Crystal, Space group, Method, Mixing energy relative to ZnSe and ZnS in the P63mc structure [meV/atom]
Zn₄SeS₃, "Cm, no. 8", SevenNet-0 (machine-learned potential), 8.742